DFT results

PdCuZn [Cmmm] by DFT-r2SCAN → D_calc 9.86 g cm⁻³, cohesive energy E_c 3.51 eV atom⁻¹, DOS at the Fermi level 0.255 per eV per atom
orthorhombic cesium copper selenide (CsCuSe) [Cmcm, No. 63] by DFT-PBEsol → D_calc 4.33 g cm⁻³
orthorhombic sodium magnesium fluoride [Cmcm, No. 63] by DFT-r2SCAN → D_calc 3.18 g cm⁻³, E_compound − E_competing phases 28 meV per atom, cohesive energy E_c 4.57 eV atom⁻¹; vs measured: NaMgF3 (neighborite, perovskite type, Pcmn, Pnma): density = 3.058 g/cm³ (X-ray density)
orthorhombic intermetallic Sr3Tl5 [Cmcm, No. 63] by DFT-r2SCAN → D_calc 8.24 g cm⁻³, E_compound − E_competing phases 22 meV per atom, cohesive energy E_c 2.42 eV atom⁻¹, DOS at the Fermi level 0.50 per eV per atom
cubic chromium sulfide bromide [F-43m, No. 216] by r2SCAN+rVV10 → D_calc 4.13 g cm⁻³, E_compound − E_competing phases 34 meV per atom, cohesive energy E_c 3.80 eV atom⁻¹; vs measured: CrSBr (Pmmn): density = 4.099 g/cm³ (single crystal, 294 K, X-ray density, single-crystal X-ray diffraction)
cubic intermetallic HgPb3 [Pm-3m, No. 221] by r2SCAN+rVV10 → D_calc 11.92 g cm⁻³, E_compound − E_competing phases 18 meV per atom, cohesive energy E_c 2.49 eV atom⁻¹, DOS at the Fermi level 0.45 per eV per atom
rhombohedral mercury scandium oxide (HgScO2) [R-3m, No. 166] by r2SCAN+rVV10 → D_calc 7.88 g cm⁻³, E_compound − E_competing phases 180 meV per atom, cohesive energy E_c 5.04 eV atom⁻¹, DOS at the Fermi level 0.38 per eV per atom
monoclinic WTeO5 [P2/c, No. 13] by r2SCAN+rVV10 → D_calc 6.52 g cm⁻³, E_compound − E_competing phases 59 meV per atom, cohesive energy E_c 5.35 eV atom⁻¹
CaYHg2 [Fm-3m] by DFT-r2SCAN → D_calc 8.59 g cm⁻³, E_compound − E_competing phases 13 meV per atom, cohesive energy E_c 2.39 eV atom⁻¹, DOS at the Fermi level 0.57 per eV per atom
orthorhombic intermetallic Y2Ni2In [Cmmm, No. 65] by r2SCAN+rVV10 → D_calc 6.78 g cm⁻³, E_compound − E_competing phases -30 meV per atom, cohesive energy E_c 4.76 eV atom⁻¹, DOS at the Fermi level 0.52 per eV per atom
tetragonal calcium tungstate [I41/a, No. 88] by DFT-r2SCAN → D_calc 6.14 g cm⁻³, E_compound − E_competing phases -135 meV per atom, cohesive energy E_c 6.44 eV atom⁻¹; vs measured: density = 6060 kg/m³
monoclinic CaHf2SeS3 [Pm, No. 6] by DFT-r2SCAN → D_calc 6.17 g cm⁻³, E_compound − E_competing phases 63 meV per atom, cohesive energy E_c 5.60 eV atom⁻¹, DOS at the Fermi level 0.33 per eV per atom